crystal	space group	system	functional	remark	result
ScInO3	R3c, no. 161	(11-20)-oriented surface, 10.8 Å slab	HSEsol	-	calculated lowest direct bandgap 3.407 eV
chalcopyrite AgGaSe2	I-42d, no. 122	(110)-oriented surface, 8.4 Å slab	DFT-LDA	-	ionisation energy 5.73 eV
MgCdZn4O6	P3	-	DFT (PBEsol)	-	bulk modulus 133 GPa
Sr4CuCoN4	C2/m, no. 12	(100)-oriented surface, 12.4 Å slab	DFT (PBE)	doubtful: it includes the strain energy of another functional's geometry	surface energy 0.69 J/m²
Fe2AlB2 MAB phase	-	-	DFT (PBEsol)	-	E_f -0.44 eV atom⁻¹
LiAuO2	C2/c, no. 15	point defect Co_Au, 12.5% Co doping	DFT (PBEsol)	-	a-axis lattice constant 10.84 Å; cell length b 3.871 Å; unit-cell edge length c 5.298 Å; average distance from the impurity site to the 4 nearest atoms 1.815 Å; volumetric strain based on volume per atom -2.197 %
In2NP	P3m1, no. 156	(11-20)-oriented surface, 7.8 Å slab	HSE06 hybrid DFT	-	calculated lowest direct bandgap 1.237 eV
ordered Ge0.125Si0.875	P1, no. 1	point defect P_Si (site 3 of 7), substitution level 1/28	LAK	doubtful: it includes the strain energy of another functional's geometry	ΔE_sub 0.58 eV
ordered Ge0.2Si0.8	Cm, no. 8	point defect In_Ge (site 2 of 2), substitution level 1/6	DFT (PBE)	-	a-axis lattice constant 13.05 Å; cell length b 3.915 Å; unit-cell edge length c 9.618 Å; average distance from the impurity site to the 4 nearest atoms 2.559 Å; volumetric strain based on volume per atom 1.468 %
LuNi2Ge2	I4/mmm	(100) surface, 4.0 Å film	DFT (PBE)	-	D(E) averaged from about 0.2 eV below to about 0.2 eV above E_F 0.620 states/eV per atom
ordered InSe0.5S0.5	Cm, no. 8	sheet, 2 ML	PBE+D3(BJ)	doubtful	CBM depth below vacuum 4.59 eV
ordered Mg0.375Zn0.625O	Pm, no. 6	neutral point defect Mg_Zn (site 2 of 5), 32-atom supercell, elemental reference states	MACE-MPA-0 (machine-learned potential)	-	E_form -2.41 eV